Simulation summary

Formula; Symmetry; Theory; Result
Mo2FePt; Pmmm, #47; DFT-r2SCAN; sizes of spin moments (with spin-orbit coupling, Fe) 2.50 μB
Sc2Ni4AlSi3; P-4m2, #115; DFT-r2SCAN; "reflectance (450 nm) 42 %; reflectance (550 nm) 44 %; reflectance (633 nm) 46 %; reflectance (650 nm) 49 %"
Ag2HgSiTe2Se2; Fmm2, #42; r2SCAN+rVV10 shifted to the HSE06 gap; "calculated onset above band gap 0.32 eV; onset of direct absorption at 10 per μm 1.88 eV; direct absorption at 589 nm 14 per μm; efficiency of an ideal solar cell 0.5 μm thick by direct absorption 16.7 %"
Ca2Pd3AgGe4; P-4m2, #115; DFT-r2SCAN; "states at the Fermi level per eV per atom of its element (Ca 3d) 0.36; states at the Fermi level per eV per atom of its element (Pd 4d) 0.28; states at the Fermi level per eV per atom of its element (Ag 4d) 0.11; states at the Fermi level per eV per atom of its element (Ge 4s) 0.062; states at the Fermi level per eV per atom of its element (Ge 4p) 0.54"